{"compound": "MnCo2NiC2", "space_group": "C222", "method": "PBE", "calculated gap between occupied and unoccupied bands at the sampled k-points (may overestimate the band gap, reported as 0 below 0.1 eV) [eV]": 0.00}
{"compound": "Ba3Os2MnO9", "space_group": "P3m1", "method": "PBE+U", "calculated gap between occupied and unoccupied bands at the sampled k-points (may overestimate the band gap, reported as 0 below 0.1 eV) [eV]": 0.59}
{"compound": "RbCr3TaO9", "space_group": "Pmn2_1, #31", "method": "r2SCAN", "calculated gap between occupied and unoccupied bands at the sampled k-points (may overestimate the band gap, reported as 0 below 0.1 eV) [eV]": 0.00}
{"compound": "Ba2CrAlO5", "space_group": "Imma, #74", "method": "r2SCAN", "calculated gap between occupied and unoccupied bands at the sampled k-points (may overestimate the band gap, reported as 0 below 0.1 eV) [eV]": 1.86}